DFT results

r²SCAN predicts that polar o-phase (Pca21) Hf$_{0.5}$Zr$_{0.5}$O$_{2}$ containing uncompensated O vacancies at a site concentration of 1.56% ((111) film at +2% biaxial strain, one quasi-random Hf16Zr16O63 cell) (remark: not checked against measurements) has an a of 5.314 Å, a b of 5.094 Å and a lattice parameter c of 5.104 Å.

DFT-LDA gives perovskite NdScO3 (stress-free, space group Pnma, pseudocubic axes a ≤ b ≤ c) (remark: this method missed its lab check) a lattice constant a of 3.946 Å, a lattice constant b of 3.969 Å, a c of 3.969 Å and a formula-unit volume of 62.10 Å^3.

GGA-PBEsol predicts that layered hexagonal (held flat) AlN with Sc on 16.7% of the cation sites, with the dopants filling whole columns along c (stress-free, Al40Sc8N48 cell) has an a of 3.359 Å and a lattice parameter c of 4.239 Å.

DFT-LDA gives Be-alloyed rock-salt MgO containing 5 Be in place of Mg per 16 formula units (lowest arrangement found, stress-free, space group P1, pseudocubic axes a ≤ b ≤ c) (remark: not checked against measurements; the rock-salt cell is probably only metastable) a lattice constant a of 4.103 Å, a lattice constant b of 4.103 Å, a c of 4.150 Å, a formula-unit volume of 17.43 Å^3 and a largest deviation of α, β or γ from 90° of 2.1 °.

GGA-PBEsol gives wz-AlN:Mg,Si with 8.33% Mg and 8.33% Si as percentages of all cation sites (stress-free, one quasi-random Al40Mg4Si4N48 cell) (remark: not checked against measurements) an a of 3.119 Å and a lattice parameter c of 4.993 Å.

GGA-PBEsol predicts that polar orthorhombic (Pca21) Hf0.5Zr0.5O2 with Ge on 6.25% of the cation sites ((111) film at +1% biaxial strain, one quasi-random Hf15Zr15Ge2O64 cell) (remark: not checked against measurements) has an a of 5.298 Å, a b of 5.025 Å and a lattice parameter c of 5.052 Å.

r²SCAN+rVV10 gives Ca-Ta codoped zincblende GaN with 16.7% and 8.33% of the cations replaced, respectively (stress-free, one quasi-random Ga36Ca8Ta4N48 cell) (remark: not checked against measurements) an a of 4.640 Å.

HSE gives wz-AlN:Li,P with 8.33% Li and 8.33% P as percentages of all cation sites (stress-free, one quasi-random Al40Li4P4N48 cell) (remark: not checked against measurements) an a of 3.101 Å and a lattice parameter c of 4.949 Å.

r²SCAN+rVV10 predicts that ZrO$_{2}$ (polar orthorhombic, No. 29) doped with Gd and Ta on 3.12% and 3.12% of the cation sites respectively (stress-free, one quasi-random Zr30GdTaO64 cell) (remark: not checked against measurements) has an a of 5.277 Å, a b of 5.068 Å and a lattice parameter c of 5.090 Å.

GGA-PBEsol gives In-doped wurtzite GaN with In on 16.7% of cation sites (stress-free, one quasi-random Ga40In8N48 cell) (remark: not checked against measurements) an a of 3.241 Å and a lattice parameter c of 5.271 Å.

r²SCAN predicts that polar orthorhombic (Pca21) Hf$_{0.5}$Zr$_{0.5}$O$_{2}$ with Ce on 6.25% of the cation sites ((001) film at 0% biaxial strain, one quasi-random Hf15Zr15Ce2O64 cell) (remark: not checked against measurements) has an a of 5.286 Å, a b of 5.078 Å and a lattice parameter c of 5.107 Å.

r²SCAN gives monoclinic AuAl (P2$_{1}$/m) a lattice constant a of 6.3251 Å, a lattice constant b of 3.4262 Å and a c of 6.3448 Å.

DFT-LDA gives perovskite SrTiO3 with 1 Y for Sr and 1 Al for Ti in 8 formula units (one quasi-random cell, stress-free, space group P1, pseudocubic axes a ≤ b ≤ c) (remark: not checked against measurements) a lattice constant a of 3.821 Å, a lattice constant b of 3.831 Å, a c of 3.836 Å, a formula-unit volume of 56.16 Å^3, an average cation–anion–cation bond angle between linked octahedra of 165.2 ° and a largest deviation of α, β or γ from 90° of 0.1 °.

r²SCAN+rVV10 gives rock salt AlN with Zn on 25% of the cation sites and Ta on 12.5% of the cation sites (stress-free, one quasi-random Al30Zn12Ta6N48 cell) (remark: not checked against measurements) an a of 4.176 Å.

r²SCAN+rVV10 predicts that rock salt-type ZnO:Mg (16.7% of cations) (stress-free, one quasi-random Zn40Mg8O48 cell) (remark: not checked against measurements) has an a of 4.245 Å.

DFT-LDA predicts that rock salt AlN with Er on 8.33% of the cation sites (stress-free, one quasi-random Al44Er4N48 cell) (remark: not checked against measurements) has an a of 4.100 Å.